First-principles data

Calculations on the reaction MoOCl4* + Al* → MoOCl3* + AlCl* on Mo(321) precovered with 5.4 Al per nm² (1.11 nm² cell) with optB88-vdW//rev-vdW-DF2 (remark: the same calculation in rev-vdW-DF2 missed its lab check on clean surfaces' barriers; an adsorbed state may be short-lived; it may split as it lands; only an estimate, as no saddle converged) yield an activation barrier from the separately adsorbed reactants of 0.44 eV.
Calculations on the reaction Ir(EtCp)(chd)* + O* → Ir(EtCp)* + cyclo[CH(O)CHCH2CH2CHCH]* on Ir(211) precovered with 7.7 O per nm² (1.82 nm² cell, chd: 1,3-cyclohexadiene) with optB88-vdW//rev-vdW-DF2 (remark: the same calculation in rev-vdW-DF2 missed its lab check on clean surfaces' barriers; an adsorbate's ring lies on the surface, and has nearly left its metal; the barrier may be too high, as the path starts above the reactants' lowest state; the path may rise further; only an estimate, as no saddle converged; further bonds break past the saddle) yield an activation barrier from the separately adsorbed reactants of 2.48 eV.
Calculations on acac_ad + HCOOH_ad → Hacac_ad + HCOO_ad on the (100) surface of Rh (Hacac: acetylacetone (enol), acac: acetylacetonate) with optB88-vdW//rev-vdW-DF2 (remark: the same calculation in rev-vdW-DF2 missed its lab check; a lower minimum lies just before the saddle; the top lies below the separated reactants or products) yield an activation barrier from the separately adsorbed reactants of -0.14 eV.
With optB88-vdW//rev-vdW-DF2, we obtain for the reaction Si3H8* + F* → SiH3SiH2SiH2* + HF* on Si-terminated tetragonal MoSi2(112) precovered with 14.5 F per nm² (1.24 nm² cell) (remark: the same calculation in rev-vdW-DF2 missed its lab check on clean surfaces' barriers; the surface itself rearranges; the layer rearranges into a lower form than its reference; the layer has a lower arrangement that the search missed; the barrier may be far too high, as the path may not begin at the reactant's lowest pose; the layer rearranges into a higher form than its reference, and a lower one may exist; may include a further rebuilding of the surface) an activation barrier from the separately adsorbed reactants of 3.37 eV.
Calculations on the reaction Ru(dmpd)2* + H* → Ru(dmpd)* + Hdmpd* on Ru(10-11) (Hdmpd: 2,4-dimethyl-1,3-pentadiene, dmpd: 2,4-dimethylpentadienyl) with rev-vdW-DF2 (remark: this method missed its lab check; the path may rise further; a lower path, on which other bonds change too, may exist; only an estimate, as no saddle converged) yield an activation barrier from the separately adsorbed reactants of 0.34 eV.
Calculations on the surface reaction BF_ads + H_ads → HF_ads + B_ads on Pt(111) with rev-vdW-DF2 (remark: this method missed its lab check; the saddle is only one stage's, and another may be higher; DFT didn't follow the whole path) yield an activation barrier from the separately adsorbed reactants of 2.32 eV.
Calculations on the reaction Al(CH3CH(CH2)CH3)3Cl* + ZrCp2Cl* → Zr(CH3CH(CH2)CH3)Cp2Cl* + Al(CH3CH(CH2)CH3)2Cl* on Al-terminated D023-ZrAl3(110) with optB88-vdW//rev-vdW-DF2 (remark: the same calculation in rev-vdW-DF2 missed its lab check; a much lower path may exist; only an estimate, as no saddle converged) yield an activation barrier from the separately adsorbed reactants of 1.67 eV.